Simulation summary

r2SCAN meta-GGA predicts that Ga$_{2}$In$_{2}$Pt$_{4}$Ba$_{3}$ [P$\bar{3}$m1] has a resistivity–mean free path product along the worst axis of 32.4 ×10⁻¹⁶ Ω m².
r2SCAN meta-GGA gives ZrRh4Pt7 [P-1] a resistivity–mean free path product along the worst axis of 13.0 ×10⁻¹⁶ Ω m².
r2SCAN meta-GGA gives Ir$_{3}$MgLa$_{2}$As$_{4}$ [P$\bar{4}$m2] a resistivity–mean free path product along the worst axis of 29.6 ×10⁻¹⁶ Ω m².
r²SCAN+rVV10 predicts that BiZn [P6$_{3}$/mmc] has a resistivity–mean free path product along the worst axis of 12.3 ×10⁻¹⁶ Ω m².
r²SCAN+rVV10 gives Bi$_{5}$Pd$_{3}$Ca$_{2}$ [Cmc2$_{1}$] a resistivity–mean free path product along the worst axis of 61.3 ×10⁻¹⁶ Ω m².
r2SCAN meta-GGA gives Pt$_{5}$PdAs [P4/mmm] a resistivity–mean free path product along the worst axis of 9.07 ×10⁻¹⁶ Ω m².
r2SCAN meta-GGA predicts that Pd5Pt4Al4 [I4/m] has a resistivity–mean free path product along the worst axis of 15.7 ×10⁻¹⁶ Ω m².
r2SCAN meta-GGA gives Ca$_{10}$Ge$_{6}$F [I$\bar{4}$2m] a resistivity–mean free path product along the worst axis of 82.5 ×10⁻¹⁶ Ω m² and a charge-current spin polarization P$_{j}$ of -39 %.
r2SCAN meta-GGA gives Sc$_{4}$SnCBi [Cmcm] a resistivity–mean free path product along the worst axis of 27.3 ×10⁻¹⁶ Ω m².
r2SCAN meta-GGA gives CoRhIr6 [P4/mmm] a resistivity–mean free path product along the worst axis of 8.82 ×10⁻¹⁶ Ω m².
r2SCAN meta-GGA predicts that InRhSm [P$\bar{6}$2m] has a resistivity–mean free path product along the worst axis of 25.1 ×10⁻¹⁶ Ω m².
r2SCAN meta-GGA gives Rh$_{3}$Ho$_{2}$Ge$_{5}$ [Ibam] a resistivity–mean free path product along the worst axis of 34.0 ×10⁻¹⁶ Ω m².
r2SCAN meta-GGA predicts that Ni$_{3}$Y$_{4}$Ge$_{8}$ [Pmm2] has a resistivity–mean free path product along the worst axis of 57.9 ×10⁻¹⁶ Ω m².
r2SCAN meta-GGA predicts that LaRh5Ge2 [Immm] has a resistivity–mean free path product along the worst axis of 16.5 ×10⁻¹⁶ Ω m².
r2SCAN meta-GGA gives NiMg$_{2}$Ca$_{8}$ [C2/m] a resistivity–mean free path product along the worst axis of 23.4 ×10⁻¹⁶ Ω m² and a charge-current spin polarization P$_{j}$ of 2 %.
r2SCAN meta-GGA gives Ca2EuIrO6 [R-3] a resistivity–mean free path product along the worst axis of 75.5 ×10⁻¹⁶ Ω m² and a charge-current spin polarization P$_{j}$ of 100 %.
r2SCAN meta-GGA gives Zn$_{9}$Pd$_{2}$Ni [P$\bar{1}$] a resistivity–mean free path product along the worst axis of 13.9 ×10⁻¹⁶ Ω m².
r2SCAN meta-GGA gives Zr3Ni [Pnma] a resistivity–mean free path product along the worst axis of 54.0 ×10⁻¹⁶ Ω m².
r2SCAN meta-GGA gives CrNiRu3 [P21/m] a resistivity–mean free path product along the worst axis of 18.2 ×10⁻¹⁶ Ω m² and a charge-current spin polarization P$_{j}$ of 20 %.
r²SCAN+rVV10 predicts that Sn$_{3}$AuAs [C2/m] has a resistivity–mean free path product along the worst axis of 41.7 ×10⁻¹⁶ Ω m².
r2SCAN meta-GGA gives Fe2CoPd3 [Cmmm] a resistivity–mean free path product along the worst axis of 13.2 ×10⁻¹⁶ Ω m² and a charge-current spin polarization P$_{j}$ of 67 %.
r2SCAN meta-GGA predicts that Ca8PtAu2 [C2/m] has a resistivity–mean free path product along the worst axis of 38.1 ×10⁻¹⁶ Ω m².
r2SCAN meta-GGA gives Al$_{4}$CoY$_{2}$Si$_{2}$ [I4/mmm] a resistivity–mean free path product along the worst axis of 102 ×10⁻¹⁶ Ω m².
r2SCAN meta-GGA predicts that AuCa$_{2}$Si$_{2}$ [C2/m] has a resistivity–mean free path product along the worst axis of 68.1 ×10⁻¹⁶ Ω m².